Simulation summary

W(110) (clean surface), surface W atom (bonded to H and 10 W, and to S of the adsorbate; 0.1 Å above the adsorbate-free surface's top heavy atom) beside the adsorbed product of the step EtSH → SEt* + H* (EtSH dissociates at a bond to H), at a coverage of 0.88/nm² by PBEsol ΔSCF on r²SCAN+rVV10 geometries (remark: its lab check passed, but had no case like this; the product may have lower forms) => W 4f7/2 core-electron binding energy (CEBE) from E_F on a scale anchored to one measured line 31.30 eV, XPS chemical shift of W 4f7/2 from the substrate component -0.09 eV